DFT results

crystal  symmetry  case  functional  shortest H–As bond length, q = +1 [Å]  H dopant offset from the lattice site at q = +1 [Å]  shortest H–As bond length, q = -1 [Å]  H dopant offset from the lattice site at q = -1 [Å]
monoclinic As2Se3  C2/m  substitutional H on the Se site, on the 4i site with 3 As neighbours at a mean 2.64 Å  r2SCAN+rVV10  1.56  1.01  1.55  1.07